First-principles data

According to RPBE, an individual Sn atom on the (0001) surface of Co has an adatom–Co bond length (shortest) at the most stable site of 2.63 Å, an elevation above the unadsorbed surface's outermost atom at the energetically lowest site of 2.20 Å, a Bader charge q in the most favorable site of 0.33 e, an absolute Hirshfeld spin moment of the adatom at its most stable site of 0.24 μB and a hcp-hollow energy minus fcc-hollow energy of 0.017 eV.

At the PBEsol + Boltzmann transport level, IrO2 (P42/mnm) (remark: the same calculation in r2SCAN missed its lab check) shows an electron-phonon resistivity at 673 K along [100] of 23.2 uOhm cm, an electrical resistivity due to phonon scattering at 673 K, current along c of 37.5 uOhm cm and a directionally averaged electron-phonon resistivity at 673 K of 26.6 uOhm cm.

At the ωB97X-D3(BJ) level, the insertion channel of the gas-phase SiH2 + SiF4 reaction leading to SiH2FSiF3 shows an entropy change from separated reactants to the transition state on the singlet potential energy surface at 298 K and 1 bar of -136.3 J/(mol K) and a vibrational zero-point component of Δ‡H on the singlet PES referenced to the separated reactants of 8.0 kJ/mol.

According to r2SCAN+rVV10//rev-vdW-DF2, CH3CH(ads) → CH3C(ads) + H(ads) on the Pt(111) surface (remark: the same calculation in rev-vdW-DF2 missed its lab check) has an E_TS − E_IS, with the adsorbed reactant as initial state of 0.11 eV.

At the r2SCAN-D4/SMD//B3LYP-D4 level, the aqueous-phase H3O⁺-promoted hydrolysis of the Si–O linkage in a SiF3-OSi(NH2)3 cluster representing silicon oxynitride (3 additional explicit H₂O, etchant at 1 mol L⁻¹, associative reaction path) (remark: this method missed its lab check; no saddle was found, so a constrained structure stands in for it) shows an activation free energy from the separated reactants to the first transition state (Si–O bond formation) at 25 °C of 0.1 kJ/mol.

According to DFT-r2SCAN, an O atom (bonded to 3 In and 1 Zn; 2.60 Å from the defect) at an O vacancy (charge +2; the missing O was bonded to 3 In; nearest metals In at 2.3 Å, In at 2.4 Å, In at 3.0 Å, Ga at 3.5 Å and In at 3.6 Å) in low-density a-InGaZnO4 (ρ = 5.53 g/cm³) (remark: such values missed their lab check; a learned potential made the glass; includes a lasting rearrangement of the glass) has a C_Q (e²qQ/h) of ¹⁷O of 2.78 MHz and an asymmetry parameter of the nuclear quadrupole interaction of 0.74.

According to RPBE, Ru at the Σ17 (530)[001] symmetric tilt boundary in bcc Mo (1 solute atom per 0.87 nm²) (remark: only its sign in r2SCAN was checked against measurements) has a ΔW_sep per solute atom (Rice-Wang), solute at the most stable site of either fracture surface, negative for embrittlement of 0.07 eV.

According to PBE0-D3(BJ), gaseous Ru(EtCp)(dmpd) (dmpd: 2,4-dimethylpentadienyl) has a minimum Ru-C distance from the central atom to a ligand of 2.143 Å, a maximum Ru-C distance between the central atom and its ligands of 2.214 Å, an IAO atomic charge at the Ru centre of 0.66 e and a net atomic charge of the central ruthenium atom by Bader partitioning of 0.68 e.

At the HSE06-D3(BJ)//r2SCAN+rVV10 level, the etch step (*Ge)3GeH + H2O(g) + H2O(g) → (*Ge)2GeH(OH) + *GeH + H2O(g) (H2O breaking the Ge-Ge back bond, with a second H2O as the proton's relay) on Ge(111), with one H on each top Ge atom (1.25 nm² cell) (remark: its k-points omit Γ, so the gap may be too wide) shows a lowest unoccupied orbital energy ε_LUMO of the slab relative to E_vac (post-step, any volatile product removed) of -2.84 eV.

According to ωB97M-V//ωB97X-D3(BJ), the gas-phase dipolar dissociation e⁻ + LiCl → Li⁺ + Cl⁻ + e⁻ (remark: not checked against measurements) has a thermodynamic threshold (T = 0 K) of 6.60 eV.

According to PBEsol (partly with r2SCAN force constants) + T-matrix and Boltzmann transport, a Ga(In) center in zinc-blende indium(III) arsenide (F-43m, cubic) (neutral point defects, number density 1·10²⁰ cm⁻³) (remark: the same calculation in r2SCAN missed its lab check; the host's gap nearly or wholly closes in this functional) has a lattice thermal conductivity at room temperature with a boundary scattering length of 20 nm of 2.88 W/m-K, a lattice thermal conductivity at room temperature with a boundary scattering length of 100 nm of 5.91 W/m-K and a lattice thermal conductivity at room temperature with a boundary scattering length of 1000 nm of 11.4 W/m-K.

At the transition-state theory on RPBE with r2SCAN+rVV10's prefactor level, an isolated Co adatom on a pseudomorphic W monolayer on Ru(0001) (remark: not checked against measurements; functionals disagree on its spin; the added element's arrangement is assumed) shows an adatom hop rate per path along the easy diffusion direction at 25 °C of 1.4e+09 s⁻¹, an adatom hop rate per path along the easy diffusion direction at 100 °C of 6.6e+09 s⁻¹, an adatom hop rate per path along the easy diffusion direction at 250 °C of 3.7e+10 s⁻¹ and an adatom hop rate per path along the easy diffusion direction at 400 °C of 9.8e+10 s⁻¹.

At the HSE06 on r2SCAN geometries level, an In atom (bonded to 4 O at 2.02 to 2.15 Å) in glassy In2O3 (pristine structure from quench run 2) (remark: such values missed their lab check, which had only other elements; a learned potential made the glass) shows an indium-115 quadrupolar coupling C_Q of 202 MHz.

At the CCSD(T)//ωB97X-D3(BJ) level, gaseous SiF4 (name: silicon tetrafluoride) shows a vertical ionization potential of 16.51 eV and an AIE of 15.56 eV.

At the r2SCAN-D4//ωB97X-D3(BJ) level, the gas-phase ion-pair formation e⁻ + iPr → C3H6⁺ + H⁻ + e⁻ (parent molecule: isopropyl radical) (remark: not checked against measurements) shows a thermodynamic threshold (T = 0 K) of 10.38 eV.

According to r2SCAN+rVV10, a shorted capacitor of wurtzite Al0.67Sc0.33N (0001) between Al(111) electrodes (8 cation planes thick, ordered alloy with zigzag chains of the rarer cation, fcc Al strained to fit the film, abrupt single-domain model, with 2/3 N added for each outermost cation at its top interface, polarized toward the top interface) (remark: the same calculation in HSE06 missed its lab check; an electrode reconstructed) has a Schottky barrier for electrons Φ_Bn (P away from the contact) of 0.94 eV, an electron barrier Φ_e at the interface with positive bound polarization charge of 0.98 eV, a hole barrier height for polarization directed away from the interface of 2.42 eV and a depth of the valence-band maximum below the electrode Fermi level (P toward the interface) of 2.38 eV.